DFT results

1. Ti3SiN2 (space group P63/mmc), (10-10) surface: r²SCAN E_surf 1.63 J/m²
2. NiTi2Zr(1 1 2) (space group Cmcm, No. 63), spin-paired calculation: r²SCAN E_surf 2.12 J/m²
3. BaRb4F5(2 1 0) (space group I4/m, No. 87): r²SCAN E_surf 0.18 J/m²
4. FeMnSi2(2 0 -1) (space group P21, No. 4): r²SCAN E_surf 1.98 J/m²
5. Cs4PaO5 (space group I4), (101) surface: r²SCAN E_surf 0.27 J/m²
6. PbPtTe (space group P213), (201) surface: r²SCAN E_surf 0.55 J/m²
7. ordered Mg0.5Hg0.5Te(01-15) (space group R3m, No. 160): r²SCAN+rVV10 (remark: may be polar) E_surf 0.44 J/m²
8. Li2SiO3 (space group Cmc21), (100) surface: r²SCAN E_surf 0.69 J/m²